1. K2PdF3Cl (Amm2), neutral Cl vacancy, 28-atom cell, from the pure elements: r2SCAN+rVV10 (remark: doubtful: it includes the strain energy of another functional's geometry) formation enthalpy 2.65 eV